- bixbyite In<sub>2</sub>O<sub>3</sub> in Ia-3, #206, In-site Ag, at the In site with 6 O neighbors (average distance 2.19 Å), spin moment 1 μB in the +1 charge state and 0 μB in the 0 charge state, with the +1 charge state in a metastable structure: DD-r²SCAN + one-dimensional multiphonon theory with HSE06 coupling (remark: other routes probably dominate; depends on where the coupling is taken; such values missed their lab check badly, and real capture can be far faster) σ<sub>n</sub> (direct multiphonon, 300 K, q = +1) 3.7e-23 cm²
- Cu<sub>2</sub>O in Pn-3m, #224, Cu-site C: r²SCAN with HSE06 band edges lowest stable defect charge state -1 e
- near-interface V_O for SiO<sub>2</sub> on the polar c-plane faces of 4H-SiC, 3.1 Å into the amorphous SiO2 from interface 1, the Si face, (0001), of 4H-SiC against SiO2, total charge 0, reaction: Si-Si + a free H atom → Si• + H-Si, or a bridge of H: r²SCAN+rVV10 (remark: one path at one site in one model; not checked against measurements) reverse energy barrier 1.93 eV
- ZnInGaO4 in R3m, Sr on In's site, ordered model, charge -1, no free-carrier scattering, averaged over directions: HSE06 (partly with r²SCAN force constants) + T-matrix and Boltzmann transport (remark: the same calculation in r2SCAN missed its lab check on dopants that give free carriers; the defect's scattering is probably a little low; the real, disordered material conducts heat much less well) lattice thermal conductivity κ<sub>L</sub> (300 K, 1e17 defects/cm³) 24.6 W m-1 K-1, κ<sub>lat</sub>(300 K) at a defect concentration of 1×10¹⁸ cm⁻³ 24.6 W m-1 K-1, 300 K lattice thermal conductivity at a defect density of 1E19 cm-3 24.4 W m-1 K-1, lattice thermal conductivity at 300 K for a defect concentration of 1 × 10²⁰ cm⁻³ 23.0 W m-1 K-1, phononic thermal conductivity at 300 K with 1 × 10²¹ defects per cubic centimetre 17.4 W m-1 K-1
- unsaturated bond on a Si atom bonded to three other Si atoms, close to the interface of HfO<sub>2</sub> on Si(001), 0.6 Å into the Si from interface 1, the upper (001) face of Si against HfO2, total charge 0, reaction: Si-F + H2O → Si-OH + HF: HISS + transition-state theory with a kT/h prefactor (remark: one path at one site in one model; the bonds that change differ from those named; an end point may not be fully relaxed; more than one step, with one saddle converged; not checked against measurements) log₁₀ of the forward reaction rate (s⁻¹) including zero-point energy at 125 °C 0.4, log₁₀ of the forward reaction rate (s⁻¹) including zero-point energy at 400 °C 5.7
- amorphous In-Ga oxide (In:Ga = 2:1), O atom (bonded to 2 In and 1 Ga at 1.94 to 2.15 Å), defect-free, quenched sample 7: r2SCAN (remark: such values missed their lab check; a learned potential made the glass) ¹⁷O QCC (C_Q) -2.90 MHz, electric-field-gradient (EFG) asymmetry η 0.81
- bare iridium (111) substrate, band of the C-H stretch of CH bonded to two C and Ru (the higher in wavenumber of 2 such; 6 modes per cell) at the reacting site after the step Ru(EtCp)2 → C14H17Ru* + H* (Ru(EtCp)2 dissociates at a C-H bond of an ethyl's CH3), in-plane cell area of 1.0 nm²: rev-vdW-DF2 (remark: such values missed their lab check in r2SCAN+rVV10; the product may have lower forms) ω<sub>harm</sub> (intensity-weighted mean) 3136 cm⁻¹
- HfO<sub>2</sub> in Pca2<sub>1</sub>, #29, native O interstitial, net spin moment: 0 μB for charge 0, 1 μB for charge -1: HSE06 + one-dimensional multiphonon theory (remark: a lower electronic state was found; one charge is never the lowest (negative U); from an extrapolated curve; such values missed their lab check badly, and real capture can be far faster) σ<sub>n</sub> (direct multiphonon, 300 K, q = 0) 3.2e-16 cm², σ<sub>n</sub> (direct multiphonon, 150 K, q = 0) 3.3e-16 cm², σ<sub>n</sub> (direct multiphonon, 450 K, q = 0) 3.2e-16 cm², electron capture coefficient C<sub>n</sub> at 300 K by direct multiphonon capture, initial charge state 0 2.7e-09 cm³/s, local Arrhenius activation energy of the electron-capture cross-section σ<sub>n</sub> at about 300 K, trap charge 0 before capture 0.00 eV